Simulation summary

Sc5SeS4 (Immm), -1.5% uniaxial strain along [100]
functional: HSE06 hybrid DFT
density of states within about 0.2 eV of the Fermi energy: 0.439 states/eV per atom
ΔE vs. the undeformed cell: 1.055 meV per atom
longitudinal stress in uniaxial tension (+) or compression (−): -1.360 GPa

AlFePt (P6_3/mmc)
functional: LAK
density of states within about 0.2 eV of the Fermi energy: 0.492 states/eV per atom
spin polarisation near the Fermi level: -45.29 %
largest on-site spin moment: 3.245 Bohr magnetons